Simulation summary

a fit to the RPA's screening (on r2SCAN's bands) run on TlIn5S6 (space group P2_1/m) finished: inverse range of the dielectric screening = 1.20 Å⁻¹
r²SCAN run on Zr31SiN32 (space group Pm-3m) finished: shear modulus = 156 GPa, Young modulus = 390 GPa
r²SCAN run on Y3CdN (space group Imma) finished: formation energy from the elements = -1.01 eV/atom
r²SCAN run on SrZn7O8 (space group P3m1), (11-20) surface finished: IP = 5.27 eV
r2SCAN+rVV10 run on Ba2CdSb2 (space group Cmc2_1), neutral point defect v_Cd, Cd-rich growth conditions finished: formation energy E_f = 1.98 eV
r²SCAN run on YHf2N3 (space group P6_3/mmc), (0001)-oriented surface finished: specific surface energy = 1.99 J/m2
r²SCAN run on polarite (Pd2PbBi) finished: formation energy from the elements = -0.28 eV/atom
HSE run on dolomite-type barium titanium borate finished: bulk modulus calculated with the HSE06 hybrid functional = 105 GPa, G_HSE06 = 47 GPa, Young's modulus calculated with HSE06 = 122 GPa
r²SCAN run on Hf5Se4 (space group I4/m), (120)-oriented surface finished: specific surface energy = 0.85 J/m2
r2SCAN+rVV10 run on Rb2Cu2SnTe4 (space group Fmm2), neutral Cu vacancy finished: net magnetic moment of the vacancy supercell relative to the pristine supercell = 0.00 μB
r²SCAN run on Li5TaO5 (space group C2/m) finished: m*_e along the lightest axis = 0.56 mₑ, maximum directional electron effective mass = 6.18 mₑ, energy of the next band above the CBM at the same k-point, relative to the CBM = 0.34 eV, smallest splitting between the lowest and next conduction bands near the conduction band minimum = 0.04 eV, abs(E_c↑ − E_c↓) = 0.00 eV, smallest principal effective mass of holes = 1.40 mₑ
r²SCAN run on CaFe2I8 (space group C2/m) finished: maximum on-site magnetic moment = 3.69 μB, magnetic polarization J = 0.00 T, energy advantage of parallel spin alignment over the best alternative arrangement = -19 meV per magnetic atom